r2SCAN+rVV10 predicts that the short-circuited TiN(111)/wz-Al0.67Sc0.33N(0001)/TiN(111) heterostructure with each electrode terminated by its Ti plane (8 cation planes thick, ordered alloy with zigzag chains of the rarer cation, rock-salt TiN strained to fit the film, abrupt single-domain model, with 1/3 H added for each outermost cation at its top interface, polarized toward the top interface, at the interface that the polarization points toward) (remark: not checked against measurements; the electrode is strained by up to 5.6%) has a maximum protrusion of film nitrogen beyond the film's outermost cations of -0.54 Å.